Measurements on bulk RbCaF3 (Pm-3m) find a band gap of 10.9 eV. With r²SCAN+D3(BJ)-ATM, we obtain for the (101) surface of RbCaF3 [P4/mbm] (14.5 Å film) a calculated direct gap Eg,dir of 6.376 eV.

Calculations on a two-dimensional (2D) nanosheet of MgSnO₂ [Pmm2, orthorhombic] (1 monolayer) with HISS yield a calculated direct gap Eg,dir of 3.594 eV.

With r²SCAN+SOC, we obtain for a (112̄0) slab of Ga₃AlN₂P₂ [R3m, rhombohedral] (8.8 Å thick film) a calculated direct gap Eg,dir of 0.786 eV.

Calculations on a two-dimensional (2D) nanosheet of TeSe₂ [C2, monoclinic] (thickness of 3 layers) with evGW0@r²SCAN yield a calculated direct gap Eg,dir of 2.567 eV.

Calculations on BaTlSb [P6₃mc, hexagonal] with PBEsol+D3 yield a calculated direct gap Eg,dir of 0.927 eV.

With LDA, we obtain for a (112̄0) slab of HgIn₄P₄S [R3m, rhombohedral] (6.2 Å thick film) a calculated direct gap Eg,dir of 0.944 eV.

Calculations on a (010) slab of SrN₆ [Fddd, orthorhombic] (5.7 Å thick film) with r2SCAN yield a calculated direct gap Eg,dir of 4.455 eV.

With HSE06+D3(BJ), we obtain for a two-dimensional (2D) nanosheet of AsP₃ [Cm, monoclinic] (thickness of 4 layers) a calculated direct gap Eg,dir of 0.847 eV.

With PBEsol, we obtain for MgHgSe₂ [I4̄2d, tetragonal] a calculated direct gap Eg,dir of 0.723 eV.

Calculations on KZnP [P6₃/mmc, hexagonal] with HISS yield a calculated direct gap Eg,dir of 1.983 eV.

With HSE12, we obtain for Al₅P₂As₂Sb [R3m, rhombohedral] a calculated direct gap Eg,dir of 1.747 eV and a hole conductivity effective mass (directional harmonic mean) of 0.289 mₑ.

Calculations on a (010) slab of KHg₂AlS₄ [I222, orthorhombic] (11.2 Å thick film) with HSE06 yield a calculated direct gap Eg,dir of 3.038 eV.